DFT results

## monoclinic AgTiVO5 (P21/c, #14)
r2SCAN results
average volume per atom: 13 A^3/atom

## trigonal Cu2ZnAs2 (P3m1, #156)
r²SCAN+rVV10 results
heat of formation: 0.0 eV atom⁻¹